First-principles data

crystal & symmetry & theory & remark & result \\
\hline
In2PAs & Pm & PET-OMAD-S (machine-learned potential) & - & mean atomic volume 26.8 Å³ per atom \\
HfTaCSi & R3m & PET-OMat-S (machine-learned potential) & without LO-TO splitting & ω_max(Γ) 627 cm⁻¹ \\